Calculated properties

## hydrogenated amorphous silicon nitride (a-SiN:H, 20 at.% H, Si44N62H26 supercell), reaction Si-N + H2S → Si-SH + H-N of one molecule with one Si-N bond, representative scissile bond of 1.75 Å, attacked Si center 4-fold coordinated by N, departing N 3-fold by Si, angled 112° and 124° from that bond
PBE0-D3(BJ) on r2SCAN+rVV10 geometries results
remark: barely checked against measurements; the glass is a bond-switching model; other bonds change too; probably about 0.2 eV too low, to judge by coupled cluster on molecules; the attacked bond doesn't fully break
TS energy (relative to the isolated molecule and bare glass): 5.46 eV
ETS − E(lowest state of the molecule beside the bond): 4.91 eV

## aqueous cleavage of the Si-Sb bond of SiH2(OH)-SbH2 (a cluster model of antimony-doped silicon) by HF, extra explicit waters: 3, etchant: 1 M, mechanism: associative
ωB97M-V/SMD//B3LYP-D4 results
remark: this method missed its lab check
Eel(product complex) − Eel(separated reactants): -113.6 kJ/mol